Calculated properties

GaN, Ag_Ga defect, charge +1, spin 3/2, about C3v symmetry, nucleus: Ga with 4 N at 1.94 to 1.95 Å, 5.52 Å from the atom with the most spin, mean of 3 alike
functional: PBEsol on HSE06 geometries
⁶⁹Ga quadrupole coupling constant: 1.78 MHz
net unpaired spin inside the atomic Voronoi polyhedron: -0.001 electrons

β-Ga2O3 in C2/m, #12, Ca_Ga–Va_O center, charge +3, spin 1, on the Ga site with 4 O at a mean 1.84 Å and the O site with 3 Ga at a mean 1.91 Å, about C1 symmetry, nucleus: Ga with 6 O at 1.92 to 2.07 Å, 2.07 Å from the atom with the most spin, mean of 2 alike
functional: DD-PBE0 on HSE06 geometries
remark: the sign means little, as η is near 1
⁶⁹Ga quadrupole coupling constant: -14.4 MHz